Calculated properties

At the DFT-r2SCAN level, Y,Ge-codoped polar orthorhombic (Pca2_1) ZrO₂ with Y on 12.5% and Ge on 6.25% of the cation sites and compensating vacancies on 3.12% of the O sites (fully relaxed (zero stress), one Zr₂₆Y₄Ge₂O₆₂ SQS realization, single ferroelectric domain, Voigt axes 1 ∥ long lattice vector and 3 ∥ P counted from fluorite) (remark: not checked against measurements; the polar phase is strongly distorted; functionals disagree widely) shows a piezoelectric charge coefficient (d33) of -1.6 pm/V and a piezoelectric strain coefficient d33,f of a laterally clamped film, along c of -1.70 pm/V. According to r2SCAN+rVV10, polar orthorhombic (Pca21) ZrO2 with Y on 12.5% of the cation sites and F on 6.25% of the anion sites (stress-free, one quasi-random Zr28Y4O60F4 cell, single domain, axis 1 the long one and 3 along the polarization as counted from fluorite) (remark: not checked against measurements) has a piezoelectric charge coefficient (d33) of -2.4 pm/V, a piezoelectric charge coefficient (d31) of -1.8 pm/V, a piezoelectric charge coefficient (d32) of -2.5 pm/V, a piezoelectric charge coefficient (d15) of -2.1 pm/V, a piezoelectric charge coefficient (d24) of 8.3 pm/V and a piezoelectric strain coefficient d33,f of a laterally clamped film, along c of -3.85 pm/V. According to DFT-r2SCAN, wurtzite GaN doped with O (6.25% of anion sites), charge-compensated by cation vacancies (2.08% of cation sites) (Ga₄₇N₄₅O₃ periodic cell, no epitaxial constraint, relaxed lattice, free of domain walls) (remark: the same calculation in r2SCAN+rVV10 missed its lab check) has a piezoelectric charge coefficient (d33) of 2.6 pm/V, a piezoelectric charge coefficient (d31) of -1.4 pm/V, a piezoelectric charge coefficient (d15) of -3.2 pm/V and a piezoelectric strain coefficient d33,f of a laterally clamped film, along c of 1.87 pm/V. According to DFT-r2SCAN, polar orthorhombic (Pca21) ZrO2 with Sm on 18.8% of the cation sites and compensating vacancies on 4.69% of the O sites (stress-free, one quasi-random Zr26Sm6O61 cell, single domain, axis 1 the long one and 3 along the polarization as counted from fluorite) (remark: not checked against measurements; the polar phase is strongly distorted) has a piezoelectric charge coefficient (d33) of 0.9 pm/V, a piezoelectric charge coefficient (d31) of -0.9 pm/V, a piezoelectric charge coefficient (d32) of -2.1 pm/V, a piezoelectric charge coefficient (d15) of 2.5 pm/V, a piezoelectric charge coefficient (d24) of 10.0 pm/V and a piezoelectric strain coefficient d33,f of a laterally clamped film, along c of -0.13 pm/V.